{"formula": "CsTbSiS4", "sg": "P212121, orthorhombic", "case": "at 300 kelvin", "xc": "r2SCAN+rVV10", "a-axis lattice thermal conductivity of a single 100 nm grain [W/mK]": 0.85, "lattice thermal conductivity along the b axis within a single 100 nm grain [W/mK]": 1.4, "κ_L along c in a single 100 nm grain [W/mK]": 0.41}
{"formula": "ordered Sr0.75Ca0.25S", "sg": "P4/mmm, tetragonal", "case": "at 600 kelvin", "xc": "r2SCAN+rVV10", "a-axis lattice thermal conductivity of a single 100 nm grain [W/mK]": 3.2, "lattice thermal conductivity along the b axis within a single 100 nm grain [W/mK]": 3.2, "κ_L along c in a single 100 nm grain [W/mK]": 2.1}
{"formula": "CaZr(AsO4)2", "sg": "I-4m2, tetragonal", "case": "at 300 kelvin", "xc": "r²SCAN", "a-axis lattice thermal conductivity of a single 100 nm grain [W/mK]": 5.3, "lattice thermal conductivity along the b axis within a single 100 nm grain [W/mK]": 5.3, "κ_L along c in a single 100 nm grain [W/mK]": 8.0}
{"formula": "Sr2InTaO6", "sg": "P21/c", "case": "at 600 K", "xc": "r²SCAN", "a-axis lattice thermal conductivity of a single 100 nm grain [W/mK]": 2.0, "lattice thermal conductivity along the b axis within a single 100 nm grain [W/mK]": 2.0, "κ_L along c in a single 100 nm grain [W/mK]": 2.1}
{"formula": "ordered W0.5Mo0.5S2", "sg": "P-3m1, trigonal", "case": "at 300 kelvin", "xc": "r2SCAN+rVV10", "a-axis lattice thermal conductivity of a single 100 nm grain [W/mK]": 44, "lattice thermal conductivity along the b axis within a single 100 nm grain [W/mK]": 44, "κ_L along c in a single 100 nm grain [W/mK]": 0.42}
{"formula": "CaMg2WN4", "sg": "Pmn21", "case": "at 300 K", "xc": "r²SCAN", "a-axis lattice thermal conductivity of a single 100 nm grain [W/mK]": 10, "lattice thermal conductivity along the b axis within a single 100 nm grain [W/mK]": 5.7, "κ_L along c in a single 100 nm grain [W/mK]": 9.1}
{"formula": "SrIn2Se2S2", "sg": "Cccm, orthorhombic", "case": "at 600 kelvin", "xc": "r2SCAN+rVV10", "a-axis lattice thermal conductivity of a single 100 nm grain [W/mK]": 1.3, "lattice thermal conductivity along the b axis within a single 100 nm grain [W/mK]": 0.71, "κ_L along c in a single 100 nm grain [W/mK]": 0.69}
{"formula": "CaMg2AsP", "sg": "P3m1, trigonal", "case": "at 600 kelvin", "xc": "r²SCAN", "a-axis lattice thermal conductivity of a single 100 nm grain [W/mK]": 2.6, "lattice thermal conductivity along the b axis within a single 100 nm grain [W/mK]": 2.6, "κ_L along c in a single 100 nm grain [W/mK]": 1.7}